| compound | system | theory | remark | log10 of the net rate per site in s⁻¹ at 150 °C, ignoring competing reactions | log10 of the net rate per site in s⁻¹ at 250 °C, ignoring competing reactions | log10 of the net rate per site in s⁻¹ at 350 °C, ignoring competing reactions |
|---|---|---|---|---|---|---|
| TiN(111), with a full layer of O in the places of the next N, and H on one O in three | reaction O-[C6H11]* + Hf(NMe2)4 → O-Hf(NMe2)3* + [C6H11]NMe2 (Hf(NMe2)4 = tetrakis(dimethylamido)hafnium) at a full inhibitor layer of 3-hexyne (bound by hexyne + H* → C6H11*; 3.1 per nm²), less one molecule per cell,, 1.62 nm² cell, gas at 10 Pa | transition-state theory on rev-vdW-DF2//r2SCAN+rVV10 | not checked against measurements; a surface atom is drawn up, over an unknown barrier; from a constrained structure, not a true saddle; other bonds change too; the final products' energy is unknown; with estimated vibrations | -42.7 | -35.5 | -30.7 |